{"compound": "amorphous SiO2 with 4.1 OH per nm²", "system": "reaction O-H* + SiCl4 → O-SiCl3* + HCl, 1.45 nm² cell", "method": "r2SCAN+rVV10", "remark": "one patch of a glass that a learned potential made; the slab has a lower form", "lower bound on ν_imag of the transition state [cm-1]": 45, "ΔZPE‡ relative to the separated reactants [eV]": -0.02}